Simulation summary

We ran detailed balance with unit sticking on rev-vdW-DF2 on CH3N(CH3)CHCH2 on Al/Ni-terminated NiAl(110) (remark: this method missed its lab check on binding energies) and found that its common logarithm of the desorption rate coefficient k_des in s⁻¹ at 200 °C is 9.3, its common logarithm of the desorption rate coefficient k_des in s⁻¹ at 300 °C is 10.9 and its common logarithm of the desorption rate coefficient k_des in s⁻¹ at 400 °C is 12.0.
We ran CCSD(T)//PBE0-D3(BJ) on the gas-phase reaction SbI3 + H2O → SbI2(OH) + HI (remark: not checked against measurements; the barrier from the reactants' complex may be much higher) and found that its one-step activation enthalpy at 298 K relative to the separated reactants is 68.2 kJ/mol.
When gaseous TMCTS⁺ (doublet, cation of: 2,4,6,8-tetramethylcyclotetrasiloxane) is calculated with ωB97X-D3(BJ), the lowest spin population on any one CH3 group from Hirshfeld analysis is 0.00, the highest Hirshfeld spin density on any one CH3 group is 0.65, the lowest spin population on any one SiH group from Hirshfeld analysis is 0.00, the highest Hirshfeld spin density on any one SiH group is 0.21, the min. Hirshfeld spin on one O atom is 0.00 and the highest Hirshfeld spin population among the oxygen atoms is 0.07.
When the gas-phase dissociative electron attachment e⁻ + IrOBr → IrBr + O⁻ is calculated with CCSD(T)//ωB97X-D3(BJ) (remark: not checked against measurements; some of this molecule's thresholds have a large triples correction; spin-contaminated), the thermochemical onset at 0 K is 3.95 eV.